Calculated properties

formula  case  method  remark  result
β-silicon nitride  nearest-neighbor V_N–Hf_Si pair, -1 charge state, on the 3-fold coordinated N site (N–Si = 1.73 Å)  DFT-r2SCAN  such values missed their lab check; the frozen core may make Si's shifts 10 to 20% too large  initial-state Si 2p binding-energy shift from the perfect crystal (one atom 2.1 Å from the defect's centre, the lower in value of 2 sorts there) -1.63 eV; initial-state Si 2p binding-energy shift from the perfect crystal (one atom 2.1 Å from the defect's centre, the higher in value of 2 sorts there) -1.57 eV; initial-state Si 2p binding-energy shift from the perfect crystal (mean over 2 atoms 3.2 Å from the defect's centre) -0.67 eV; initial-state Si 2p binding-energy shift from the perfect crystal (one atom 3.6 Å from the defect's centre) -0.73 eV
(111)Si/Si3N4 structure  interstitial H (charge +1; 3.3 Å into the amorphous Si3N4 from the interface; nearest its centre are H at 0.0 Å, N at 1.0 Å and H at 1.6 Å) in a stack  PBEsol on HSE06 geometries  atoms' shifts narrowly missed their lab check; one small model of the interface  initial-state N 1s binding-energy shift caused by the defect (one atom 2.8 Å from the defect's centre, the lower in value of 2 sorts there) 0.54 eV; initial-state N 1s binding-energy shift caused by the defect (one atom 2.8 Å from the defect's centre, the higher in value of 2 sorts there) 0.67 eV; initial-state Si 2p binding-energy shift caused by the defect (one atom 2.8 Å from the defect's centre) 0.44 eV; initial-state N 1s binding-energy shift caused by the defect (one atom 2.9 Å from the defect's centre, the lower in value of 2 sorts there) 0.37 eV; initial-state N 1s binding-energy shift caused by the defect (one atom 2.9 Å from the defect's centre, the higher in value of 2 sorts there) 0.60 eV; initial-state Si 2p binding-energy shift caused by the defect (one atom 3.0 Å from the defect's centre) 0.45 eV
gaseous GeH3(SMe)  name: (methanethiolato)germane  G0W0@ωB97X-D3(BJ)//ωB97X-D3(BJ)  -  binding energy of occupied level 7 (counted from the highest, with levels of like energy grouped) 18.1 eV
gallium(III) arsenide (GaAs)  nearest-neighbor Si_Ga–S_As pair, charge 0, C3v symmetry, local vibrational mode: the 2nd highest of 3, shared by the defect's S and Si, 2-fold degenerate  DFT-r2SCAN  -  share of the mode's kinetic energy (on the defect's Si) 0.50; share of the mode's kinetic energy (on the defect's S) 0.18; share of the mode's kinetic energy (on an As 2.44 Å from the defect's Si, the highest in share of 3 such) 0.08; share of the mode's kinetic energy (on an As 2.44 Å from the defect's Si, the 2nd highest in share of 3 such) 0.08; share of the mode's kinetic energy (on an As 2.44 Å from the defect's Si, the 3rd highest in share of 3 such) 0.08
the reaction Al(N(CH3)2)(Cp)* → Al(Cp)* + N(CH3)2* on Al/Ru-terminated RuAl(110)  -  harmonic transition-state theory on rev-vdW-DF2  this method missed its lab check on barriers; an adsorbate's ring lies on the surface, and has nearly left its metal; the saddle has no imaginary mode on a rigid slab; a much lower path may exist  log10 of the forward rate constant in s⁻¹ (200 °C) 2.2; log10 of the forward rate constant in s⁻¹ (300 °C) 4.2; log10 of the forward rate constant in s⁻¹ (400 °C) 5.5; log10 of the backward rate constant in s⁻¹ (300 °C, per site at unit coverages) 8.7
Hf_Ga-substituted α-Ga2O3 (R-3c) at an Hf fraction of 1.56% on the Ga site, 6.5×10²⁰ cm⁻³  neutral dopants in a periodic supercell, undoped r2SCAN lattice parameters, without SOC  LAK on r²SCAN geometries  not checked against measurements  dopant scattering potential for electrons (rms matrix element times cell volume, between states 0.59 Å⁻¹ apart and 1.04 eV from the band edge) 21 eV Å³
(CH3)3CNH2(ads) → CH3C(CH2)(CH3)NH2(ads) + H(ads) on Rh(111) at a F precoverage of 9.9 nm⁻²  simulation cell of 1.01 nm² in the surface plane  harmonic transition-state theory on RPBE//rev-vdW-DF2  any barrier to entering the layer is left out; may be too fast, as any rise to the separated fragments isn't counted  log10 of the reaction probability per collision from the gas (300 °C, if the layer doesn't block it) -6.3
the aqueous conversion of [Fe(C10H13N2O8)(H2O)] (distorted octahedral, sextet, ligand bound by 2 amine N and 3 carboxyl O, protonated at carboxyl O) to [Fe(C10H13N2O8)(H2O)] (pentagonal bipyramidal, sextet, ligand bound by 2 amine N and 4 carboxyl O, protonated at carboxyl O)  ligand, in any protonation state: ethylenediaminetetraacetate  PBE0-D3(BJ)/SMD//B3LYP-D4 with no outer waters  not checked against measurements  standard Gibbs energy change at 25 °C -3.8 kJ/mol